DFT results

NaCu2S2 (P-3m1, No. 164), (10-11) slab
functional: r²SCAN
work function: 4.83 eV

ZrZn (Pm-3m), (211) surface
functional: LDA
work function: 4.03 eV